Simulation summary

Ag2InBSe4 (space group I-4)
functional: r²SCAN
remark: signs depend on the cell's orientation
r51 (electronic contribution): 3.56 pm/V
r41 (electronic contribution): 2.07 pm/V
r13 (electronic contribution): 3.51 pm/V
r63 (electronic contribution): 2.04 pm/V

monoclinic PdP$_{2}$S$_{6}$ (space group C2, monoclinic)
functional: r²SCAN and r²SCAN+rVV10
remark: signs depend on the cell's orientation
r61 (electronic contribution): -4.48 pm/V
r12 (electronic contribution): -4.56 pm/V
r22 (electronic contribution): 3.91 pm/V
r32 (electronic contribution): -1.95 pm/V
r43 (electronic contribution): -0.89 pm/V
r52 (electronic contribution): -0.21 pm/V

orthorhombic ordered Ga$_{0.5}$Al$_{0.5}$N (space group Pmc2$_{1}$, orthorhombic)
functional: r²SCAN
remark: signs depend on the cell's orientation
r33 (electronic contribution): 0.01 pm/V
r13 (electronic contribution): 0.14 pm/V
r23 (electronic contribution): 0.21 pm/V
r51 (electronic contribution): 0.14 pm/V
r42 (electronic contribution): 0.20 pm/V

Ga4AsP3 (space group P-43m)
functional: r²SCAN
remark: signs depend on the cell's orientation
r41 (electronic contribution): 2.15 pm/V

Sr2MgP2 (space group Cmc21)
functional: r²SCAN and r²SCAN+rVV10
remark: signs depend on the cell's orientation
r23 (electronic contribution): 0.49 pm/V
r33 (electronic contribution): -0.04 pm/V
r42 (electronic contribution): 0.47 pm/V
r13 (electronic contribution): 0.08 pm/V
r51 (electronic contribution): 0.08 pm/V

orthorhombic ordered Mg$_{0.5}$Cd$_{0.5}$Te (space group Pmc2$_{1}$, orthorhombic)
functional: r²SCAN and r²SCAN+rVV10
remark: signs depend on the cell's orientation
r33 (electronic contribution): 3.32 pm/V
r23 (electronic contribution): -1.51 pm/V
r51 (electronic contribution): -1.42 pm/V
r13 (electronic contribution): -1.43 pm/V
r42 (electronic contribution): -1.48 pm/V

hexagonal La$_{3}$CuGeSe$_{7}$ (space group P6$_{3}$, hexagonal)
functional: r²SCAN and r²SCAN+rVV10
remark: signs depend on the cell's orientation
r51 (electronic contribution): 0.99 pm/V
r13 (electronic contribution): 0.96 pm/V
r33 (electronic contribution): -0.93 pm/V
r41 (electronic contribution): 0.00 pm/V

orthorhombic SrGa$_{4}$O$_{7}$ (space group Pmn2$_{1}$, orthorhombic)
functional: r²SCAN
remark: signs depend on the cell's orientation
r13 (electronic contribution): 0.36 pm/V
r33 (electronic contribution): -0.12 pm/V
r51 (electronic contribution): 0.36 pm/V
r23 (electronic contribution): -0.08 pm/V
r42 (electronic contribution): -0.08 pm/V